Simulation summary

r²SCAN+D3(BJ) gives a neutral Br vacancy in HfTiBr6 (space group P-31m) (24-atom cell, from the pure elements) (remark: doubtful: the reference from which the result counts may be unsound) a formation energy of 3.34 eV.
HSE06 predicts that the (110) surface plane of cubic magnesium platinum arsenide (MgPtAs) (space group F-43m) (8.6 Å thick) has an E<sub>vac</sub> − E<sub>F</sub> of 4.19 eV.